DFT results

r²SCAN predicts that a (103) slab of orthorhombic Ba<sub>2</sub>SrO<sub>3</sub> (space group Immm) has a surface energy per unit area of 0.45 J m-2.

r²SCAN predicts that hexagonal NaFeN (space group P6<sub>3</sub>mc) has a maximum magnetic moment on an individual atom of 2.85 Bohr magnetons, a net magnetization of 0.00 T and an energetic preference for ferromagnetism over the lowest-lying alternative ordering of -396 meV per magnetic atom.

an optimally tuned hybrid with spin-orbit coupling predicts that tetragonal AgZn<sub>2</sub>GaSe<sub>4</sub> (space group I-42m) has a computed energy band gap of 2.24 eV.

HSE gives hexagonal CsNdO<sub>2</sub> (space group P6<sub>3</sub>/mmc) (remark: 4f levels left out) a computed energy band gap of 4.25 eV.

r²SCAN gives orthorhombic ZrTi<sub>2</sub>VC<sub>4</sub> (space group Cmmm) a density ρ of 5.64 g cm⁻³, an E<sub>compound</sub> − E<sub>competing</sub> phases of 74 meV atom⁻¹, a cohesive energy of 7.09 eV atom⁻¹ and a DOS(E<sub>F</sub>) of 0.30 per eV per atom.

the study of adsorption in HSE06 (starting from r²SCAN's structures) gives a (001) slab of tetragonal HfMoN (space group P4/nmm) a ΔE<sub>ads</sub>(OH) at the HSE06 level of -0.69 eV.

RPBE predicts that a (310) slab of orthorhombic Ag<sub>3</sub>InBi<sub>2</sub> (space group Cmcm) (remark: relaxed again to a b axis 6% longer than its try's) has a RPBE ΔE<sub>ads</sub>(*H) of 0.55 eV, a RPBE ΔE<sub>ads</sub>(*S) of 0.00 eV and a RPBE adsorption energy difference E<sub>ads</sub>(H) − E<sub>ads</sub>(S) of 0.56 eV.

G₀W₀@r²SCAN predicts that TlBiTe2 (space group R-3m) (start: r²SCAN) has a lowest direct E<sub>g</sub>^QP (G0W0 from r2SCAN) of 0.88 eV and a direct QP gap minus fundamental QP gap (G_0W_0 from r2SCAN) of 0.00 eV.

r²SCAN predicts that CuSi15B8P8 (space group C2) has an average volume per atom of 15.2 A^3/atom.

r²SCAN+rVV10 predicts that Na₂UTe₂O₁₀ (space group C2/m) has a bulk modulus K of 83 GPa.

HSE predicts that trigonal BaTiTeO<sub>6</sub> (space group P312) has a computed direct gap E<sub>g</sub>^dir of 4.16 eV and a computed E<sub>g</sub> (with SOC) of 4.15 eV.

HSE06 with spin-orbit coupling where it matters, at 300 K predicts that monoclinic AgCdGaTe<sub>3</sub> (space group Cm) has a HSE06 hole DOS mass of 0.36 mₑ.

r²SCAN+rVV10 gives tetragonal HgBeS<sub>2</sub> (space group I-42d) a density ρ of 5.99 g cm⁻³, an E<sub>compound</sub> − E<sub>competing</sub> phases of 41 meV atom⁻¹ and a cohesive energy of 3.39 eV atom⁻¹.

r²SCAN+rVV10 gives a (101) slab of orthorhombic BaEr<sub>2</sub>Te<sub>4</sub> (space group Pnma) a surface energy per unit area of 0.73 J m-2.

r²SCAN predicts that TiP-type HfAs has a formation energy from the elements of -1.17 eV atom⁻¹.

r²SCAN predicts that Nd11Ni4In9 (space group Cmmm) has a shear modulus G of 31 GPa and a Young's modulus of 80 GPa.

an optimally tuned hybrid (PBE-based, with a spin-orbit correction) predicts that rhombohedral K<sub>4</sub>CdAs<sub>2</sub> (space group R-3m) has a computed band gap indirectness (E<sub>dir</sub> − E<sub>g</sub>) from the optimally tuned hybrid of 0.01 eV.

r²SCANh gives monoclinic AgCu<sub>8</sub>B<sub>8</sub>C<sub>31</sub>N<sub>32</sub> (space group Cm) a formation energy from the elements of 0.27 eV atom⁻¹.

r²SCAN predicts that orthorhombic FeCo<sub>2</sub>Ge<sub>2</sub> (space group Pmma) has an average volume per atom of 12.6 A^3/atom.

r²SCAN gives AgGaTeS (space group Cc) an ion-clamped dielectric constant (r²SCAN) of 8.08.

r²SCANh gives monoclinic ordered BaTa<sub>0.125</sub>Nb<sub>1.875</sub>O<sub>6</sub> (space group Cm) a formation energy from the elements of -3.12 eV atom⁻¹.

HSEsol gives cubic ordered Mg<sub>0.25</sub>Cd<sub>0.75</sub>Se (space group P-43m) a computed direct gap E<sub>g</sub>^dir of 1.93 eV, a computed E<sub>g</sub> (with SOC) of 1.79 eV, a density ρ of 5.13 g cm⁻³ and an E<sub>compound</sub> − E<sub>competing</sub> phases of 9 meV atom⁻¹.

r²SCAN+U gives monoclinic ordered Hf<sub>0.25</sub>Ti<sub>1.75</sub>Si<sub>2</sub>O<sub>7</sub> (space group C2) an average volume per atom of 11.3 A^3/atom.

r²SCAN predicts that a (105) slab of tetragonal Ta<sub>2</sub>Ru (space group I4/mmm) has a surface energy per unit area of 2.69 J m-2.